In the lab, PbTe (cubic, Fm-3m) shows an electron affinity of 4.6 eV (298 K). DFT (PBE) predicts that the (110) facet of altaite (lead(II) telluride) (4.6 Å film) has an electron affinity of 3.61 eV.

DFT (LDA) predicts that the (010) surface of AgAlSSe [Cc] (4.1 Å film) has an electron affinity of 3.87 eV.